[SevenNet-0 (machine-learned potential)] HfZrCO (space group R3m) (remark: without LO-TO splitting): highest Γ-point phonon frequency = 499 cm-1
[r2SCAN] Nb3Rh (space group Pm-3n), +0.75% biaxial strain in the (001) plane: frequency of the lowest Γ-point optical mode (negative values denote imaginary frequencies) = 106.0 cm-1
[B1WC] CdMn2SnO6 (space group R3): mean atomic volume = 11 Å³/atom
[PET-OMat-S (machine-learned potential)] Cd5S2SeTe2 (space group R3m): G_Hill = 14.84 GPa, Young's modulus (Voigt–Reuss–Hill average) = 39.81 GPa, single-crystal elastic constant C11 = 61.77 GPa, single-crystal elastic constant C12 = 33.22 GPa, single-crystal elastic constant C13 = 29.01 GPa, single-crystal elastic constant C33 = 71.62 GPa
[PBEsol] YCuTl5 (space group P4/mmm): D(E) averaged from about 0.2 eV below to about 0.2 eV above EF = 0.517 states/eV per atom
[TASK] LiBrF4 (space group I-4): computed energy gap = 4.5 eV
[r2SCAN] Na4BaSb2 (space group R-3m): hole eff. mass (directional harmonic avg.) = 0.563 m_e
[PBEsol] Zr2CN4 (space group P-3m1): ε(0) = 19